Calculated properties

formula; system; functional; remark; ¹¹⁵In quadrupolar coupling constant C_Q [MHz]
amorphous In-Zn oxide (In:Zn = 5:1); "In atom (bonded to 6 O; 3.40 Å from the defect) at interstitial H (charge -1; as H on metal; nearest metals In at 1.9 Å, In at 2.0 Å, In at 2.8 Å, Zn at 3.0 Å and In at 3.2 Å)"; LAK on r²SCAN geometries; "such values missed their lab check, which had only other elements; a learned potential made the glass; usually not the lowest form at this charge; includes a lasting rearrangement of the glass; the sign means little, as η is near 1"; 197
amorphous phase of In-Ga-Zn-O with 4:1:1 cation stoichiometry; In atom (bonded to 5 O at 2.10 to 2.34 Å), quenched structure 5, no defects; HSE06 on r²SCAN geometries; "such values missed their lab check, which had only other elements; a learned potential made the glass"; 202
amorphous phase of In-Ga-Zn-O with 5:1:3 cation stoichiometry; In atom (bonded to 6 O at 2.02 to 2.55 Å), quenched structure 5, no defects; HSE06 on r²SCAN geometries; "such values missed their lab check, which had only other elements; a learned potential made the glass"; -213
non-crystalline InGaZnO4 formed by cooling at 270 kelvin per picosecond; "In atom (bonded to 6 O; 3.84 Å from the defect) at interstitial H (charge +1; as a hydroxyl; nearest metals Ga at 2.4 Å, Zn at 2.5 Å, Ga at 3.2 Å, Ga at 3.3 Å and In at 3.4 Å)"; LAK on r²SCAN geometries; "such values missed their lab check, which had only other elements; a learned potential made the glass"; -178